First-principles data

r²SCAN+U gives CuZnAsO4 (R3) a shear modulus of 17 GPa and a Young's modulus of 48 GPa. r²SCAN predicts that Ti8C4Bi (C2/m) has a shear modulus of 78 GPa and a Young's modulus of 200 GPa. r²SCAN gives MnCu7 (C2/m) a shear modulus of 56 GPa and a Young's modulus of 149 GPa. r²SCAN predicts that Cu13Al2SnS16 (Cm) has a shear modulus of 26 GPa and a Young's modulus of 71 GPa.